Simulation summary

[PBE0@PBE] hexagonal AlHfN2F in P-6m2: calculated energy band gap = 3.9 eV
[r²SCAN] hexagonal SnGe in P6_3mc, (10-10) surface, 11.2-Å-thick slab passivated with hydrogen: calculated direct gap E_g,dir = 0.684 eV
[PBEsol] zirconium carbosulfide MAX phase, neutral V(S) center, 32-atom supercell, referenced to the pure elements: defect formation enthalpy ΔH_f = 4.3 eV
[PBEsol] rhombohedral Ga2NP in R3m, (11-20) surface, 5.3 Å thick film: ionisation energy = 5.2 eV
[optB88-vdW] hexagonal YGa2 in P6/mmm: DOS near E_F (about ±0.2 eV) = 0.412 states/eV per atom, mean Fermi speed = 6.242 10⁵ m/s
[PBE] spinel magnesium gallate, In(Mg) center, substitution level 1/4 (remark: doubtful: it includes the strain energy of another functional's geometry): ΔE_sub = 4.3 eV
[PET-OMAD-S (machine-learned potential)] rhombohedral GaBAs2 in R3m, neutral As(B) center, 28-atom supercell, referenced to the pure elements: defect formation enthalpy ΔH_f = 0.7 eV
[PBEsol] orthorhombic Co2PtCu in Pmmm, (110) surface, 4.2 Å thick film: avg. NN distance r_NN = 2.450 Å, film thickness (nucleus to nucleus) = 2.254 Å, smallest interatomic separation = 2.372 Å
[PBE] orthorhombic aluminium phosphide in Imm2, Te(P) center, doped at 1 in 16, biaxially strained by +0.8% in the (110) plane: ΔE_sub = 1.5 eV
[MS2] 3R-tantalum(IV) sulfide in R3m, isolated sheet, 2-layer: calculated energy band gap = 0.0 eV
[PBE] KCrF3 in C2/m: magnetic moment = 0.8 μ_B/atom
[PBEsol] rhombohedral Au4Ag in R-3m, (10-11) surface, 5.0 Å thick film: DOS near E_F (about ±0.2 eV) = 0.302 states/eV per atom
[revPBE] KBi2 in Fd-3m, neutral K-on-Bi antisite, 24-atom cell (remark: doubtful: the k-mesh, or the interpolation on it, may be too coarse): DOS near E_F (about ±0.4 eV) = 0.312 states/eV per atom
[PBEsol] TiAlN2 in P3m1: Debye temperature from elastic constants = 717.2 K
[PBEsol] WIr, (100) film, about 11 Å thick, with Ru for the outermost Ir: avg. NN distance r_NN = 2.650 Å, z_max − z_min of the atomic positions = 8.788 Å, distance from a substituent to the closest unsubstituted atom of the slab = 2.643 Å
[PBEsol] CuAu-type NiPt, (110) surface, 7.6 Å thick film: DOS near E_F (about ±0.2 eV) = 1.637 states/eV per atom, spin polarisation of the electronic states near the Fermi level = -45.29 %, maximum local spin moment = 0.725 μ_B
[PBE] trigonal Ga3NPAs in P3m1: lattice constant a = 3.738 Å, c lattice constant = 9.227 Å, D_calc = 4.895 g cm⁻³, avg. NN distance r_NN = 2.205 Å, smallest interatomic separation = 1.974 Å
[LAK] trigonal ScCuS2 in P3m1, (11-20) surface, 9.3 Å thick film: ionisation energy = 5.1 eV
[SCAN] MoSi2-type Hf2Cu in I4/mmm, Mn(Hf) center, substitution level 1/18: DOS near E_F (about ±0.4 eV) = 0.632 states/eV per atom, spin polarisation of the electronic states near the Fermi level = 11.84 %, total magnetization of the cell = 3.479 μ_B, maximum local spin moment = 3.902 μ_B
[PBEsol] tetragonal HfZrNb2O8 in I-42m, neutral V(O) center (4-fold site), cell size N_atoms = 24: DOS near E_F (about ±0.4 eV) = 0.335 states/eV per atom
[MACE-MPA-0 (machine-learned potential)] Ga2PSb in Cm: average volume per atom = 25 Å^3/atom
[PBE+D3(BJ)] monoclinic HfZrS4 in C2/m, isolated sheet, 2-layer: conduction band minimum below the vacuum level = 5.3 eV
[PBEsol] hexagonal manganese bismuth in P6_3/mmc, (11-20) surface, 6.2 Å thick film: DOS near E_F (about ±0.2 eV) = 0.506 states/eV per atom, spin polarisation of the electronic states near the Fermi level = -2.80 %, maximum local spin moment = 3.787 μ_B
[PBE] PtAl in P4/mmm, (110) surface, 13.7 Å film: DOS near E_F (about ±0.2 eV) = 0.334 states/eV per atom
[PBEsol] AgPtGa8 in C222 (remark: doubtful: the cell and its end members may not have kept one structure): PtGa4–AgGa4 mixing energy (Ccce endmembers as reference) = 3.830 meV/atom
[PBEsol] NbMoGe4 in Pmc21, neutral Nb interstitial, 24-atom cell: largest atomic shift in the host crystal = 0.378 Å
[LDA] trigonal InGaP2 in P3m1, (11-20) surface, 4.0 Å thick film: calculated energy band gap = 1.8 eV; vs lab value: bulk Ga0.5In0.5P (alloy, F-43m): band gap 1.9 eV (298 K, direct, random alloy (disordered Ga/In))
[PET-MAD-S 1.6 (machine-learned potential)] trigonal HfZr2N3 in P-3m1: Voigt–Reuss–Hill shear modulus = 131.9 GPa, aggregate Young's modulus Y (VRH) = 327.2 GPa, single-crystal elastic constant C11 = 376.6 GPa, single-crystal elastic constant C12 = 109.5 GPa, single-crystal elastic constant C13 = 145.5 GPa, single-crystal elastic constant C33 = 339.1 GPa
[LDA] monoclinic Bi2Sb2SeSTe4 in Cm, isolated sheet, layer number N = 1 (remark: doubtful): conduction band minimum below the vacuum level = 5.1 eV
[PBEsol] galena (lead sulphide) in Fm-3m: longitudinal sound velocity v_l (polycrystalline) = 3.728 km s⁻¹, polycrystalline transverse sound velocity = 2.116 km s⁻¹, Debye temperature from elastic constants = 236.3 K; vs lab value: longitudinal speed of sound 3450 m/s (300 K, ultrasonic pulse-echo), transverse speed of sound 1910 m/s (NaCl type), Debye temperature 227 K (cubic, single crystal)
[HSE06@PBE] rhombohedral Li2ReCl6 in R-3, isolated sheet, layer number N = 1: maximum local spin moment = 2.206 μ_B
[PBE] hexagonal W3MoN4 in P-6m2, F(N) center (next to 6 W), substitution level 1/12: DOS near E_F (about ±0.4 eV) = 0.458 states/eV per atom